DFT results

| crystal | system | theory | remark | result |
|---|---|---|---|---|
| AlN(0001) with 0.75 ML NH2 + 0.25 ML NH3 on the surface Al atoms | HfI4 adsorbed, 1.00 nm² surface unit cell | transition-state theory on r²SCAN+rVV10 | not checked against measurements; the polar slab has an unscreened field | Arrhenius activation energy of molecular desorption (250 °C) 1.57 eV; log10 of the prefactor of molecular desorption in s⁻¹ (250 °C) 19.4; log10 of the rate constant of molecular desorption in s⁻¹ (150 °C) 0.8; log10 of the rate constant of molecular desorption in s⁻¹ (250 °C) 4.3; log10 of the rate constant of molecular desorption in s⁻¹ (350 °C) 6.7; log10 of the rate constant of molecular desorption in s⁻¹ (450 °C) 8.5 |
| amorphous SiO2 film surface with an areal OH density of 4.1/nm² | MoO2Cl2 adsorbed on a full inhibitor layer of pivalic acid (bound by tBuCOOH + OH* → C5H9O2* + H2O; 2.8 per nm²), 1.45 nm² surface unit cell | transition-state theory on r²SCAN+rVV10 | not checked against measurements; one patch of a glass that a learned potential made; the slab has a lower form; with estimated vibrations | Arrhenius activation energy of molecular desorption (400 °C) 0.63 eV; log10 of the prefactor of molecular desorption in s⁻¹ (400 °C) 17.7; log10 of the rate constant of molecular desorption in s⁻¹ (250 °C) 11.6; log10 of the rate constant of molecular desorption in s⁻¹ (400 °C) 13.0 |
| bare Cu(111) surface | (cyclopentadienyl)tris(dimethylamido)hafnium adsorbed on a full inhibitor layer of 2,2,6,6-tetramethyl-3,5-heptanedione (enol) (bound by Hthd → C11H19O2* + ½ H2; 1.3 per nm²), less one molecule per cell,, 1.48 nm² surface unit cell | transition-state theory on optB88-vdW//r²SCAN+rVV10 | not checked against measurements; with estimated vibrations | Arrhenius activation energy of molecular desorption (250 °C) 1.47 eV; log10 of the rate constant of molecular desorption in s⁻¹ (150 °C) 1.6; log10 of the rate constant of molecular desorption in s⁻¹ (250 °C) 5.0; log10 of the rate constant of molecular desorption in s⁻¹ (350 °C) 7.2 |
| bare W(110) surface | tetrakis(tert-butoxo)hafnium adsorbed on a full inhibitor layer of trimethoxy(propyl)silane (bound by Si(nPr)(OMe)3 → SiC5H13O2* + CH2O* + ½ H2; 2.0 per nm²), less one molecule per cell,, 1.48 nm² surface unit cell | transition-state theory on r²SCAN+rVV10 | not checked against measurements; the reference layer relaxed to a lower form; with estimated vibrations | Arrhenius activation energy of molecular desorption (250 °C) 1.18 eV; log10 of the prefactor of molecular desorption in s⁻¹ (250 °C) 20.8; log10 of the rate constant of molecular desorption in s⁻¹ (150 °C) 6.8; log10 of the rate constant of molecular desorption in s⁻¹ (250 °C) 9.5; log10 of the rate constant of molecular desorption in s⁻¹ (350 °C) 11.3 |
| bare Ru(0001) surface | RuO4 adsorbed on a full inhibitor layer of thiophene (bound by thiophene → C4H4S*; 2.5 per nm²), 1.57 nm² surface unit cell | transition-state theory on optB88-vdW//r²SCAN+rVV10 | not checked against measurements; with estimated vibrations | Arrhenius activation energy of molecular desorption (250 °C) 2.69 eV; log10 of the rate constant of molecular desorption in s⁻¹ (150 °C) -14.4; log10 of the rate constant of molecular desorption in s⁻¹ (250 °C) -8.2; log10 of the rate constant of molecular desorption in s⁻¹ (350 °C) -4.1 |
| amorphous HfO2 film surface with an areal OH density of 6.7/nm² | bis(ethylcyclopentadienyl)ruthenium adsorbed on a full inhibitor layer of ethanol (bound by EtOH + OH* → C2H5O* + H2O; 5.9 per nm²), less one molecule per cell,, 1.19 nm² surface unit cell | transition-state theory on optB88-vdW//r²SCAN+rVV10 | not checked against measurements; one patch of a glass that a learned potential made; with estimated vibrations | Arrhenius activation energy of molecular desorption (250 °C) 1.05 eV; log10 of the rate constant of molecular desorption in s⁻¹ (150 °C) 5.8; log10 of the rate constant of molecular desorption in s⁻¹ (250 °C) 8.2; log10 of the rate constant of molecular desorption in s⁻¹ (350 °C) 9.8 |
| native oxide of Co metal (wurtzite CoO(0001) model, 5.7 bridging OH groups per nm²) | MoCl5 adsorbed on a full inhibitor layer of acetylacetone (enol) (bound by Hacac + OH* → C5H7O2* + H2O; 2.8 per nm²), 1.40 nm² surface unit cell | transition-state theory on HSE06-D3(BJ)//r²SCAN+rVV10 | not checked against measurements; a surface atom is drawn up, over an unknown barrier; with estimated vibrations | Arrhenius activation energy of molecular desorption (400 °C) 3.59 eV; log10 of the rate constant of molecular desorption in s⁻¹ (250 °C) -16.9; log10 of the rate constant of molecular desorption in s⁻¹ (400 °C) -9.2; log10 of the rate constant of molecular desorption in s⁻¹ (550 °C) -4.3 |
| a-Si3N4 with 4.3 NH2/nm² and 4.3 NH/nm² | TiCl4 adsorbed on a full inhibitor layer of acetylacetone (enol) (bound by Hacac + NH2* → C5H7O2* + NH3; 3.4 per nm²), 1.16 nm² surface unit cell | transition-state theory on HSE06-D3(BJ)//r²SCAN+rVV10 | not checked against measurements; one patch of a glass that a learned potential made; the slab has a lower form; with estimated vibrations | Arrhenius activation energy of molecular desorption (250 °C) 0.97 eV; log10 of the rate constant of molecular desorption in s⁻¹ (150 °C) 5.4; log10 of the rate constant of molecular desorption in s⁻¹ (250 °C) 7.7; log10 of the rate constant of molecular desorption in s⁻¹ (350 °C) 9.2 |
| bare Si0.5Ge0.5(100) slab whose surface dimers are buckled with p(2×2) periodicity | AsH3 adsorbed, 1.22 nm² surface unit cell | transition-state theory on HSE06-D3(BJ)//r²SCAN+rVV10 | not checked against measurements; one random arrangement of the alloy | Arrhenius activation energy of molecular desorption (250 °C) 1.04 eV; log10 of the rate constant of molecular desorption in s⁻¹ (150 °C) 3.2; log10 of the rate constant of molecular desorption in s⁻¹ (250 °C) 5.6; log10 of the rate constant of molecular desorption in s⁻¹ (350 °C) 7.1; log10 of the rate constant of molecular desorption in s⁻¹ (450 °C) 8.3 |
| amorphous WO3 with 4.1 OH per nm² (a model of tungsten's native oxide) | HfCl4 adsorbed on a full inhibitor layer of acetic acid (bound by AcOH + OH* → C2H3O2* + H2O; 3.4 per nm²), 1.46 nm² cell | transition-state theory on ωB97M-V//r²SCAN+rVV10 | not checked against measurements; one patch of a glass that a learned potential made; with estimated vibrations | Arrhenius activation energy of molecular desorption (250 °C) 1.51 eV; log10 of the rate constant of molecular desorption in s⁻¹ (150 °C) 0.3; log10 of the rate constant of molecular desorption in s⁻¹ (250 °C) 3.7; log10 of the rate constant of molecular desorption in s⁻¹ (350 °C) 6.1 |
| amorphous Al2O3 with 7.2 OH per nm² | MoO2Cl2 adsorbed on a full inhibitor layer of 1,2-ethanedithiol (bound by ethanedithiol + OH* → C2H5S2* + H2O; 2.7 per nm²), less one molecule per cell,, 1.11 nm² cell | transition-state theory on r²SCAN+rVV10 | not checked against measurements; one patch of a glass that a learned potential made; the slab has a lower form; with estimated vibrations | Arrhenius activation energy of molecular desorption (400 °C) 1.46 eV; log10 of the prefactor of molecular desorption in s⁻¹ (400 °C) 18.8; log10 of the rate constant of molecular desorption in s⁻¹ (250 °C) 4.7; log10 of the rate constant of molecular desorption in s⁻¹ (400 °C) 7.8; log10 of the rate constant of molecular desorption in s⁻¹ (550 °C) 9.8 |
| bare TiN(100) surface | MoCl5 adsorbed on a full inhibitor layer of thiophene (bound by thiophene → C4H3S* + ½ H2; 3.9 per nm²), 1.78 nm² surface unit cell | transition-state theory on rev-vdW-DF2//r²SCAN+rVV10 | not checked against measurements; with estimated vibrations | Arrhenius activation energy of molecular desorption (400 °C) 1.98 eV; log10 of the rate constant of molecular desorption in s⁻¹ (250 °C) -0.3; log10 of the rate constant of molecular desorption in s⁻¹ (400 °C) 3.9; log10 of the rate constant of molecular desorption in s⁻¹ (550 °C) 6.6 |